Simulation summary

| formula | symmetry | theory | volume [Å³/atom] |
|---|---|---|---|
| Cl5 Pd1 | #2 | r²SCAN+rVV10 | 23.9 |